Simulation summary

Ca3Al2 (space group No. 15) by r²SCAN -> electric field gradient (EFG) V_zz at aluminum nuclei -1.66 ×10²¹ V/m², quadrupole asymmetry parameter for aluminum 0.89, Al quadrupolar coupling magnitude 5.89 MHz, highest nuclear quadrupole resonance frequency of aluminum 1.59 MHz